Simulation summary

Crystal	Symmetry	Case	Functional	Remark	Result
elementary step Zn(C$_{2}$H$_{5}$)$_{2}$* → Zn(C$_{2}$H$_{5}$)* + C$_{2}$H$_{5}$* on Rh(111) at an Zn precoverage of 15.9 nm⁻²	-	supercell area of 1.01 nm²	r²SCAN+rVV10//rev-vdW-DF2	the same calculation in rev-vdW-DF2 missed its lab check on clean surfaces' barriers; the slab's lower magnetic state isn't used	transition-state energy relative to the adsorbed reactant 0.10 eV; E$_{TS}$ relative to the gas-phase reactant -0.62 eV
reaction SiH3N(CH3)2* → N(CH3)2* + SiH3* on Ru/Si-terminated CsCl-type RuSi(110) precovered with 2.1 tmm per nm²	-	0.97 nm² cell, tmm: trimethylenemethane	harmonic transition-state theory on rev-vdW-DF2	this method missed its lab check on clean surfaces' barriers; the layer rearranges into a higher form than its reference, and a lower one may exist; only an estimate, as no saddle converged; may be too fast, as any rise to the separated fragments isn't counted	log10 of the reactive sticking coefficient at 300 °C, neglecting site blocking by the layer -4.4
amorphous In-Ga oxide (In:Ga = 2:1)	-	O atom (neighbours Ga at 1.84 Å (which has 4 O), Ga at 2.05 Å (5 O), In at 2.21 Å (6 O), In at 2.43 Å (6 O); 2.68 Å from the defect) at an O vacancy (charge 0; the missing O was bonded to 1 In and 2 Ga; nearest metals Ga at 1.5 Å, In at 2.1 Å, Ga at 2.1 Å, In at 3.0 Å and In at 3.5 Å)	HSE06 on r²SCAN geometries	such values missed their lab check; a learned potential made the glass; the sign means little, as η is near 1	oxygen-17 quadrupolar coupling C_Q 3.74 MHz; asymmetry parameter of the nuclear quadrupole interaction 0.91
amorphous GaZnO_x (Ga/Zn = 1/5)	-	Zn atom (bonded to 4 O; 3.70 Å from the defect) at interstitial H (charge +1; as a hydroxyl; nearest metals Zn at 2.3 Å, Zn at 2.3 Å, Zn at 2.5 Å, Zn at 2.6 Å and Zn at 2.6 Å)	r2SCAN	such values missed their lab check; a learned potential made the glass	nuclear quadrupole coupling constant C_Q of ⁶⁷Zn 20.5 MHz; asymmetry parameter of the nuclear quadrupole interaction 0.87
monoclinic HfO$_{2}$	P2$_{1}$/c, no. 14	Se$_\text{O}$, Wyckoff 4e, neighbour shell 3 × Hf + 1 × O, d$_{avg}$ = 2.19 Å	HSE06	a charge may not be stable; the host's gap may be too narrow	E$_{c}$ − ε(0/2-) 0.05 eV
Os	P6$_{3}$/mmc, no. 194	vacancy-assisted vanadium migration, Os-site substitutional–vacancy pair, vacancy also on the Os site	PBEsol on r²SCAN geometries	not checked against measurements	migration barrier within the (001) plane 3.14 eV; upper bound on the 3D migration barrier 3.19 eV; maximum saddle-point energy of the dopant-moving jumps, with the lowest dopant–vacancy pair as zero 1.69 eV; solute–vacancy binding energy (positive = attractive) -0.03 eV
4H-SiC	-	Mg$_\text{Si}$–Si$_\text{C}$ center, on the quasi-cubic site of C and the quasi-cubic site of Si, net spin 1 μB at charge -1 and 0 μB at charge -2	r²SCAN + one-dimensional multiphonon theory with HSE06 coupling	the pair isn't bound at some charges; depends on where the coupling is taken; such values missed their lab check badly, and real capture can be far faster	electron capture cross section by direct multiphonon emission at room temperature for the defect in charge state -1 3.4e-19 cm²
amorphous oxide with a metal composition of In:Ga:Zn = 3:1:1	-	H atom (neighbours Ga at 1.58 Å (which has 4 O); nearest O at 2.61 and 2.63 Å) at an O vacancy holding one H (charge +1; as H on metal; the missing O was bonded to 1 In and 2 Ga; nearest metals Ga at 1.9 Å, Ga at 2.2 Å, In at 2.8 Å, In at 3.4 Å and In at 3.5 Å)	LAK on r²SCAN geometries	such values missed their lab check, which had only other elements; a learned potential made the glass	²H QCC (C_Q) 0.075 MHz; asymmetry parameter of the nuclear quadrupole interaction 0.17
Li_i in amorphous W$_{4}$N	-	relaxed from the largest voids, site-averaged	r2SCAN	not checked against measurements; a learned potential made the glass	heat of solution relative to bulk Li 0.17 eV
amorphous oxide with a metal composition of In:Ga:Zn = 3:2:1	-	In atom (bonded to 6 O at 2.08 to 2.28 Å), quenched structure 8, no defects	HSE06 on r²SCAN geometries	such values missed their lab check, which had only other elements; a learned potential made the glass	¹¹⁵In NMR quadrupolar coupling parameter C_Q 208 MHz
reaction Si2H6* → 2 SiH3* on Si-terminated C54-TiSi2(111) precovered with 3.9 (Cp) per nm²	-	supercell area of 1.82 nm²	rev-vdW-DF2	this method missed its lab check on clean surfaces' barriers; the layer has a lower arrangement that the search missed	transition-state energy relative to the adsorbed reactant 1.25 eV; E$_{TS}$ relative to the gas-phase reactant 0.90 eV
the reaction Ti(CH3)Cl3* + AlH2* → Ti(CH3)Cl2* + AlH2Cl* on Al-terminated Al3Ti(110)	-	-	r²SCAN+rVV10//rev-vdW-DF2	this method puts whole depositions too far uphill; may include the slab's own magnetism	surface reaction energy ΔE, each adsorbate in its own cell -0.07 eV
(2×1)-reconstructed Si$_{0.5}$Ge$_{0.5}$(100) surface with each dimer atom terminated by one hydrogen atom	-	etch step (*Si)2(*SiH)Ge(OH) + H2O(g) + H2O(g) → (*Si)2Ge(OH)2 + *SiH2 + H2O(g) (H2O breaking the Ge-Si dimer bond, with a second H2O as the proton's relay), at the Ge atom initially bonded to one O (1.81 Å) and three Si (2.40, 2.41, 2.46 Å), 2.46 Å bond cleaved, 1.22 nm² surface cell	r²SCAN+rVV10	one random arrangement of the alloy; the saddle may be that of another motion; so low a frequency is only rough	TS imag. freq. (lower limit) 80 1/cm
MgZn$_{3}$Se$_{4}$	P$\bar{4}$3m, no. 215	Ag$_\text{Zn}$, ordered alloy, under the most favorable growth conditions for the defect, Δμ_Ag = -0.18 eV and Δμ_Zn = -1.66 eV relative to the elemental phases	r²SCAN with HSE06 band edges + a polaron self-interaction correction	not checked against measurements	energy of formation for net charge 0 with the electron chemical potential at the VBM 0.77 eV
substrate-free Hf$_{0.5}$Zr$_{0.5}$O$_{2}$ film 8 cation layers thick, cut parallel to the (011) plane of the monoclinic P21/c crystal	-	Hf/Zr alternating plane by plane, after adsorption of 1 NH$_{3}$ per side per 38 Å² cell	r²SCAN+rVV10	not checked against measurements	surface stress f along the 5.11 Å cell axis (f > 0 for tension) -2.56 N/m; transverse surface stress (90° to the 5.11 Å cell axis, tensile > 0) 1.72 N/m; absolute off-diagonal component of the surface stress tensor, with one axis along the 5.11 Å cell edge 0.02 N/m
Nb(110) with a terrace F coverage of 0.8 nm⁻²	-	etch step *NbF3 + *F → NbF4(g) (the Nb is an adatom, and takes F from the terrace), 1.23 nm² supercell	r²SCAN+rVV10	-	QTAIM charge of the reacting Nb atom in the transition state 1.27 e
the aqueous cleavage of the Si-O bond of Si(OSiH3)3-OH (a cluster model of SiO2) by NH3	-	3 further explicit waters, etchant at 1 mol/L, associative path	ωB97M-V/SMD//B3LYP-D4	this method missed its lab check	TS1 electronic energy relative to the free reactants (Si-N bond forms) -14.5 kJ/mol; relative electronic energy of TS2 (2 H transfers, separated reactants as zero) 53.1 kJ/mol; ΔE$_{elec}$ of INT2 (adduct) vs. separated reactants 45.2 kJ/mol; electronic energy of TS3 (H transfer) relative to the separated reactants 55.5 kJ/mol
a shorted capacitor of tetragonal (P4mm) KNbO3 (001) between Fe(001) electrodes	-	17 cation planes thick, ending in NbO2, bcc Fe strained to fit the film, abrupt single-domain model, at the interface that the polarization points away from	r²SCAN+rVV10	not checked against measurements	interplanar distance from the film's interfacial cation layer to the nearest electrode plane 2.02 angstrom; buckling of the first electrode layer 0.00 angstrom; σ$_{Bader}$ (electrode half next to the interface) 2.06 e/nm²; mean magnetic moment in the electrode's first plane 2.86 μB; average Bader charge of the film's outermost O atoms -1.23 e; z(outermost O) − z(outermost cations) in the film (z pointing outward) 0.07 angstrom
a-WO$_{3}$	-	reaction W-O + NH3 → W-NH2 + H-O of one molecule with one W-O bond, at one 1.7 Å bond picked as typical, with the attacked W bonded to 5 O, and the leaving O to 1 W, in the product	r²SCAN+rVV10	a learned potential made the glass; its cells are open ones, with large voids; the attacked bond doesn't fully break	W–O distance (attacked atom to leaving atom) 1.84 angstrom; d(W–N) between the attacked atom and the N from the molecule 1.95 angstrom; distance between the attacking molecule's nitrogen and the transferring hydrogen 3.41 angstrom; distance between the leaving-group oxygen and the transferring hydrogen 1.00 angstrom
interstitial oxygen near the interface between HfO$_{2}$ and Si(001)	-	0.9 Å into the amorphous HfO2 from interface 2, the lower (001) face of Si against HfO2, bonded to 1 Hf + 1 Si at charge 0, bonded to 1 Hf + 1 Si at charge -2, Fermi level at the VBM of Si, against O2 molecules	r2SCAN	one site in one model; not checked against measurements	ΔE$_{f}$, charge state -2 -0.97 eV
clean Cu(111) surface	-	C atom (bonded to O and Ru, and to Cu of the surface; one of 2 alike) of intact adsorbed RuCpEt(CO)2, at a coverage of 1.14/nm²	r²SCAN ΔSCF on r²SCAN+rVV10 geometries	not checked against measurements	core-level C 1s binding-energy shift (relative to C bonded to O and Ru in gaseous RuCpEt(CO)2, after adding the adsorbate-free surface's work function) -1.90 eV; initial-state part of the C 1s shift (relative to C bonded to O and Ru in gaseous RuCpEt(CO)2, after adding the adsorbate-free surface's work function) 1.21 eV; final-state (screening) part of the C 1s shift (relative to C bonded to O and Ru in gaseous RuCpEt(CO)2, after adding the adsorbate-free surface's work function) -3.11 eV
gaseous W(CO)5(thf)	-	name: pentacarbonyl(tetrahydrofuran)tungsten	binary-encounter-Bethe (BEB) theory on Hartree-Fock orbitals with an ωB97M-V threshold	not checked against measurements; its ionization threshold is unsure	total electron-impact ionization cross section Q$_{ion}$(8 eV) 0.248 Å²; total electron-impact ionization cross section Q$_{ion}$(10 eV) 1.53 Å²; total electron-impact ionization cross section Q$_{ion}$(12 eV) 2.72 Å²; total electron-impact ionization cross section Q$_{ion}$(15 eV) 4.35 Å²; total electron-impact ionization cross section Q$_{ion}$(20 eV) 8.82 Å²; total electron-impact ionization cross section Q$_{ion}$(30 eV) 17.8 Å²
clean Co(0001) surface	-	surface Co atom (bonded to 9 Co, and to Cl and Ti of the adsorbate; 0.1 Å above the adsorbate-free surface's top heavy atom; one of 2 alike) beside the adsorbed product of the step TiCl3* → TiCl2* + Cl* (earlier: TiCl4 dissociates at its bond to Cl), at a coverage of 1.19/nm²	r²SCAN ΔSCF on r²SCAN+rVV10 geometries	its lab check passed, but had no case like this; its calibration, in a metal, may not carry over; the product may have lower forms; about the mean of a spin-split line	Co 2p3/2 binding energy (referenced to the Fermi level, calibrated to one measured line) 778.32 eV
aqueous conversion of [Sb(C6H4O7)(H2O)2]⁻ (roughly square pyramidal, singlet, ligand bound by 1 alcohol O and 2 carboxyl O) to [Sb(C6H5O7)(OH)(H2O)]⁻ (square pyramidal, singlet, ligand bound by 1 alcohol O and 2 carboxyl O, protonated at carboxyl O)	-	balanced by liquid water; ligand, in any protonation state: citrate	PBE0-D3(BJ)/SMD//B3LYP-D4 with no outer waters	not checked against measurements	standard Gibbs energy change at 25 °C -5.5 kJ/mol